Simulation summary

formula & space group & system & theory & result \\
\hline
GaAlAs2 & Cm & +0.8% biaxial strain in the (100) plane & DFT (PBEsol) & m_h* (harmonic average over directions) 0.175 mₑ; strain energy 1.439 meV atom⁻¹; ⟨σ_∥⟩ (tension positive) 1.262 GPa \\
Al₃P₂As & P3m1 & +1% uniaxial strain parallel to [0001] & DFT (PBE) & strain energy 0.919 meV atom⁻¹; stress along the uniaxial loading direction (positive for tension) 1.368 GPa \\